{"compound": "(0 0 1) orthorhombic YZr5Zn6 surface", "space_group": "Immm, #71", "system": "d_slab = 21.2 Å", "method": "HISS", "computed band gap Eg [eV]": 0.00}
{"compound": "(1 1 0) cubic HfZrMoIr surface", "space_group": "F-43m, #216", "system": "d_slab = 4.6 Å", "method": "r2SCAN+SOC", "computed band gap Eg [eV]": 0.00}
{"compound": "(1 1 0) orthorhombic MoPd2Ge3 surface", "space_group": "Pmc2_1, #26", "system": "d_slab = 10.0 Å", "method": "DFT-HSE06", "computed band gap Eg [eV]": 0.00}
{"compound": "NiV2O6", "space_group": "C2/c", "system": "(001) surface, 8.0 Å film", "method": "PBEsol+DMFT", "computed band gap Eg [eV]": 2.82}